First-principles data

r2SCAN+rVV10 predicts that trigonal La$_4$P$_2$Cl$_3$ (P$\bar{3}$m1, #164) has an average net Bader charge per La atom of 1.60 e, an average net Bader charge per P atom of -1.91 e and an average net Bader charge per Cl atom of -0.86 e.

r2SCAN+rVV10 gives tetragonal Sr$_2$H$_2$IBr (P4mm, #99) an average net Bader charge per Sr atom of 1.53 e, an average net Bader charge per H atom of -0.74 e, an average net Bader charge per I atom of -0.77 e and an average net Bader charge per Br atom of -0.81 e.

r²SCAN gives CsLiLa2O4 (Cmcm) an average net Bader charge per Cs atom of 0.79 e, an average net Bader charge per Li atom of 0.88 e, an average net Bader charge per La atom of 2.05 e and an average net Bader charge per O atom of -1.44 e.

r2SCAN+rVV10 gives monoclinic NpScBa$_2$S$_6$ (P2$_1$/c, #14) an average net Bader charge per Ba atom of 1.53 e, an average net Bader charge per Sc atom of 1.87 e, an average net Bader charge per Np atom of 2.04 e and an average net Bader charge per S atom of -1.16 e.

r2SCAN+rVV10 gives monoclinic C$_{14}$H$_{16}$O$_4$Se (C2/c, #15) an average net Bader charge per C atom of 0.21 e, an average net Bader charge per H atom of 0.03 e, an average net Bader charge per O atom of -1.18 e and an average net Bader charge per Se atom of 1.23 e.

r²SCAN predicts that AlZr$_3$C$_2$ MAX phase has an average net Bader charge per Zr atom of 1.73 e, an average net Bader charge per Al atom of -0.95 e and an average net Bader charge per C atom of -2.12 e.

r²SCAN gives SrLuSi4N7 (P63mc) an average net Bader charge per Sr atom of 1.57 e, an average net Bader charge per Lu atom of 2.13 e, an average net Bader charge per Si atom of 3.15 e and an average net Bader charge per N atom of -2.33 e.

r2SCAN+U gives triclinic FeP$_2$TeO$_8$ (P$\bar{1}$, #2) an average net Bader charge per Fe atom of 1.54 e, an average net Bader charge per P atom of 3.87 e, an average net Bader charge per Te atom of 2.57 e and an average net Bader charge per O atom of -1.48 e.

r2SCAN+U predicts that monoclinic UAgTl$_2$Br$_8$ (P2/m, #10) has an average net Bader charge per Tl atom of 0.73 e, an average net Bader charge per Ag atom of 0.50 e, an average net Bader charge per U atom of 2.30 e and an average net Bader charge per Br atom of -0.53 e.

r2SCAN+U gives cubic ReCoRa$_2$O$_6$ (Fm$\bar{3}$m, #225) an average net Bader charge per Ra atom of 1.64 e, an average net Bader charge per Co atom of 1.40 e, an average net Bader charge per Re atom of 2.77 e and an average net Bader charge per O atom of -1.24 e.

r2SCAN+U+rVV10 gives triclinic CoCuBrCl$_3$ (P1, #1) an average net Bader charge per Cu atom of 0.94 e, an average net Bader charge per Co atom of 1.21 e, an average net Bader charge per Br atom of -0.46 e and an average net Bader charge per Cl atom of -0.57 e.

r²SCAN predicts that BaFe4P12 (Im-3) has an average net Bader charge per Ba atom of 1.22 e, an average net Bader charge per Fe atom of 0.38 e and an average net Bader charge per P atom of -0.23 e.

r²SCAN gives LaNiPdAl (P-3m1) an average net Bader charge per La atom of 1.46 e, an average net Bader charge per Ni atom of -1.29 e, an average net Bader charge per Pd atom of -1.51 e and an average net Bader charge per Al atom of 1.35 e.

r²SCAN gives tetragonal AlRh$_3$Sc$_2$ (P4/mmm, #123) an average net Bader charge per Sc atom of 1.57 e, an average net Bader charge per Rh atom of -1.65 e and an average net Bader charge per Al atom of 1.82 e.

r2SCAN+U predicts that tetragonal FeRb$_2$IF$_6$ (I4/mmm, #139) has an average net Bader charge per Rb atom of 0.93 e, an average net Bader charge per Fe atom of 2.12 e, an average net Bader charge per I atom of 0.69 e and an average net Bader charge per F atom of -0.78 e.

r2SCAN+rVV10 predicts that monoclinic C$_{10}$H$_{16}$CoN$_2$O$_4$S$_4$ (P2$_1$/c, #14) has an average net Bader charge per N atom of -0.73 e, an average net Bader charge per H atom of 0.13 e, an average net Bader charge per Co atom of 1.29 e, an average net Bader charge per C atom of 0.14 e, an average net Bader charge per O atom of -0.96 e and an average net Bader charge per S atom of 0.14 e.

r²SCAN predicts that CsRb14Tl27 (P-62m) has an average net Bader charge per Cs atom of 0.65 e, an average net Bader charge per Rb atom of 0.70 e and an average net Bader charge per Tl atom of -0.39 e.

r²SCAN gives orthorhombic Zn$_3$Pt (Pmmn, #59) an average net Bader charge per Pt atom of -1.14 e and an average net Bader charge per Zn atom of 0.38 e.

r²SCAN gives Ni2UP2 (I4/mmm) an average net Bader charge per U atom of 1.61 e, an average net Bader charge per Ni atom of 0.02 e and an average net Bader charge per P atom of -0.82 e.

r2SCAN+U predicts that CaCrF5 (P212121) has an average net Bader charge per Ca atom of 1.72 e, an average net Bader charge per Cr atom of 2.06 e and an average net Bader charge per F atom of -0.76 e.

r2SCAN+rVV10 predicts that monoclinic Ca$_3$Sr$_2$As$_4$ (P2$_1$/c, #14) has an average net Bader charge per Sr atom of 1.38 e, an average net Bader charge per Ca atom of 1.39 e and an average net Bader charge per As atom of -1.73 e.

r²SCAN predicts that tetragonal CuRu$_2$Sc$_3$ (P4/mmm, #123) has an average net Bader charge per Sc atom of 1.48 e, an average net Bader charge per Ru atom of -1.63 e and an average net Bader charge per Cu atom of -1.19 e.

r²SCAN predicts that orthorhombic Ag$_2$Sr$_3$Ge$_3$ (Cmcm, #63) has an average net Bader charge per Sr atom of 1.38 e, an average net Bader charge per Ag atom of -0.60 e and an average net Bader charge per Ge atom of -0.98 e.

r²SCAN gives Ti3CSbN (P-3m1) an average net Bader charge per Ti atom of 1.59 e, an average net Bader charge per C atom of -1.97 e, an average net Bader charge per Sb atom of -0.91 e and an average net Bader charge per N atom of -1.89 e.